Simulation summary

We ran r2SCAN on Hg1 O3 Zn2 in Fdd2 and found that its enthalpy of formation is -1.14 eV/atom.
When ThV2O6 in C2/m is calculated with r2SCAN+U, the mean net atomic charge of Th from Bader analysis is 2.89 e, the mean net atomic charge of V from Bader analysis is 2.22 e and the mean net atomic charge of O from Bader analysis is -1.22 e.